DFT results

r²SCAN run on MgZr₂ (space group I4/mmm) finished: optical absorption per unit volume of a small spherical particle in water between 400 and 700 nm = 13 μm²/μm³, optical absorption per unit volume of a small spherical particle in water between 700 and 1350 nm = 4.5 μm²/μm³
r²SCAN run on TaVC (space group P3m1) finished: optical absorption per unit volume of a small spherical particle in water between 400 and 700 nm = 11 μm²/μm³, optical absorption per unit volume of a small spherical particle in water between 700 and 1350 nm = 4.4 μm²/μm³